Measurements on undoped C (diamond, Fd-3m) find a band gap of 5.4 eV (298 K).
Task: estimate the PBEsol+SOC result for a substitutional Se dopant (SeC) in cubic diamond (carbon) (substituted fraction x = 1/54).
Answer: theoretical largest energy gap near the Fermi level 3.178 eV and theoretical energy of the lowest unoccupied state relative to the highest occupied state 0.000 eV

Q: What does hybrid DFT (HSE06) give for Bi-site Ag (AgBi) in rhombohedral bismuth ferrite (substituted fraction x = 1/6)?
A: The theoretical largest energy gap near the Fermi level is 1.165 eV, the theoretical energy of the lowest unoccupied state relative to the highest occupied state is 1.165 eV, the total magnetization of the cell is 0.000 Bohr magnetons and the maximum local spin moment is 4.074 Bohr magnetons.

Task: estimate the vdW-DF-C09 result for Rb-site Ba (BaRb) in rubidium manganese bromide (Rb2MnBr4) in I4/mmm, no. 139 (substituted fraction x = 1/8).
Answer: theoretical largest energy gap near the Fermi level 2.155 eV and theoretical energy of the lowest unoccupied state relative to the highest occupied state 0.000 eV

Q: What does hybrid DFT (HSE06) give for Rh-site Pt (PtRh) in rubidium potassium rhodium oxide (Rb2K2RhO4) in C2/m, no. 12 (substituted fraction x = 1/4) (remark: doubtful)?
A: The theoretical largest energy gap near the Fermi level is 1.208 eV.

As measured, undoped CuO2Y (phase not stated) has an optical gap of 3.5 eV.
Task: estimate the DFT-PBEsol result for Y-site Au (AuY) in 2H-CuO2Y in P63/mmc, no. 194 (substituted fraction x = 1/8).
Answer: theoretical largest energy gap near the Fermi level 1.162 eV and theoretical energy of the lowest unoccupied state relative to the highest occupied state 0.772 eV

Q: What does PBE0-1/3 give for a neutral native Cu interstitial (Cu_i) in strontium copper oxide (SrCu3O4) in Cmmm, no. 65 (32-atom supercell) (remark: doubtful: the moment doesn't fit the electron count, so bands are partly filled on this k-mesh)?
A: The theoretical largest energy gap near the Fermi level is 2.860 eV, the theoretical energy of the lowest unoccupied state relative to the highest occupied state is 0.000 eV, the total magnetization of the cell is 4.5 Bohr magnetons and the maximum local spin moment is 0.698 Bohr magnetons.

Q: What does GW (G0W0@r2SCAN) give for Pb2SSnTe2 in P3m1, no. 156?
A: The theoretical largest energy gap near the Fermi level is 0.794 eV and the theoretical energy of the lowest unoccupied state relative to the highest occupied state is 0.794 eV.

Task: estimate the hybrid DFT (HSE06) result for In4Ga2PAs5 in Pm.
Answer: theoretical largest energy gap near the Fermi level 0.722 eV and theoretical energy of the lowest unoccupied state relative to the highest occupied state 0.722 eV

Q: What does hybrid DFT (HSE06) give for Ga substituting for Sn in Sn2Ge5Si5 in P-4m2 (1 in 4)?
A: The theoretical largest energy gap near the Fermi level is 0.527 eV and the theoretical energy of the lowest unoccupied state relative to the highest occupied state is 0.000 eV.

Q: What does DFT (r2SCAN) give for a neutral O interstitial defect (O_i) in yttrium scandium indium nitride (YScIn2N4) in Cmmm, no. 65 (32-atom supercell)?
A: The theoretical largest energy gap near the Fermi level is 0.865 eV and the theoretical energy of the lowest unoccupied state relative to the highest occupied state is 0.865 eV.

Task: estimate the r2SCAN+rVV10 result for MgPbBr4 in P2/m.
Answer: theoretical largest energy gap near the Fermi level 3.283 eV and theoretical energy of the lowest unoccupied state relative to the highest occupied state 3.283 eV

Task: estimate the HSE06+D3(BJ) result for O-site Se (SeO) in H4CdCN2OCl2 in P-1, no. 2 (substituted fraction x = 1/4).
Answer: theoretical largest energy gap near the Fermi level 3.929 eV and theoretical energy of the lowest unoccupied state relative to the highest occupied state 3.929 eV